Simulation summary

## rutile (001) TiO2/GeO2 SL, 1 and 1 cation planes in turn, stress-free, space group Cmmm, the ideal rutile cell's axes a ≤ b, single domain at 0 K and fixed strain
PBEsol results
remark: the same calculation in r2SCAN+rVV10 missed its lab check; undoped rutile TiO2 comes out much too soft
finite-field dielectric constant along the stacking direction between ±1 MV/cm: 137
induced polarization P_ind (1 MV/cm, E ⊥ layers): 12.00 μC/cm2
out-of-plane ESD at 1 MV/cm: 5.24 J/cm³

## α-cristobalite SiO2(101) surface with 4.9 single silanol groups per nm², band of the bend of OH bonded to Si (one mode per cell) at the reacting site after the step O-H* + RuCp2 → O-Ru(C5H5)* + CpH, 1.6 nm² cell
r2SCAN+rVV10 results
remark: such values missed their lab check in r2SCAN+rVV10; the product may have lower forms
harmonic wavenumber: 1046 1/cm

## NH3(ads) on clean Cu(100), coverage 0.99 per nm², intact
r2SCAN+rVV10 in VASP results
remark: this method missed its lab check
adsorption energy E_ads (negative = exothermic): -0.89 eV

## dissociation of adsorbed CHCHCHCHCHO into adsorbed CHCCHCHCHO and H on Mo(110)
r2SCAN+rVV10//rev-vdW-DF2 results
remark: the same calculation in rev-vdW-DF2 missed its lab check
forward activation barrier from the adsorbed reactant: 0.36 eV

## Mo(PF3)6 adsorbed on Si-terminated Mo3Si(110)
optB88-vdW//rev-vdW-DF2 results
remark: the same calculation in rev-vdW-DF2 missed its lab check on binding energies
adsorption Gibbs free energy ΔG_ads(T, p) at T = 200 °C and p = 10 Pa, harmonic approximation: 0.75 eV
adsorption Gibbs free energy ΔG_ads(T, p) at T = 300 °C and p = 10 Pa, harmonic approximation: 1.04 eV
adsorption Gibbs free energy ΔG_ads(T, p) at T = 400 °C and p = 10 Pa, harmonic approximation: 1.33 eV

## amorphous 1:2:1 indium-gallium-zinc oxide, O atom (neighbours Ga at 1.79 Å (which has 3 O), Ga at 1.84 Å (4 O), Ga at 2.01 Å (5 O); 2.57 Å from the defect) at an O vacancy (charge +1; the missing O was bonded to 2 Ga and 1 Zn; nearest metals Ga at 1.9 Å, Zn at 1.9 Å, Ga at 1.9 Å, Ga at 3.1 Å and Ga at 3.3 Å)
LAK on r2SCAN geometries results
remark: a learned potential made the glass; the structure isn't a minimum in HSE06; this form is never the stable one in HSE06
s contribution to the local spin moment in the PAW sphere: 0.004 electrons
on-site p spin magnetisation within the PAW radius: 0.066 electrons

## P6_3mc ZnO with a substitutional Sn_Zn concentration of 8.8×10²⁰ cm⁻³ (2.08% of Zn sites), periodic array of neutral dopants, at the undoped r2SCAN lattice, no spin-orbit coupling
TASK on r2SCAN geometries results
remark: not checked against measurements
theoretical centre of gravity of the impurity band in the band gap above the top of the valence band: 1.99 eV
theoretical bottom of the impurity band in the band gap, measured from the valence band maximum: 1.55 eV
theoretical in-gap impurity band top (VBM = 0): 2.10 eV
in-gap impurity band filling: 100 %
proportion of the impurity-induced gap states residing on tin: 23 %
percentage of the dopant-induced band in the gap residing on the atoms next to tin: 44 %

## amorphous Si3N4 with 4.3 NH2 and 4.3 NH per 100 Å² of surface, reaction N-H* + Ru(EtCp)2 → N-Ru(EtCp)* + EtCpH (Ru(EtCp)2 = bis(ethylcyclopentadienyl)ruthenium) at a full inhibitor layer of acetic acid (bound by AcOH + NH2* → C2H3O2* + NH3; 4.3 per nm²), 1.16 nm² cell, gas at 10 Pa
transition-state theory on r2SCAN+rVV10 results
remark: not checked against measurements; a spectator ligand has slipped on or left its metal; its edge-sharing tetrahedra may be unusually reactive; one patch of a glass that a learned potential made; the slab has a lower form; with estimated vibrations
log10 of the net rate per site in s⁻¹ at 150 °C, ignoring competing reactions: -27.3
log10 of the net rate per site in s⁻¹ at 250 °C, ignoring competing reactions: -22.3
log10 of the net rate per site in s⁻¹ at 350 °C, ignoring competing reactions: -19.0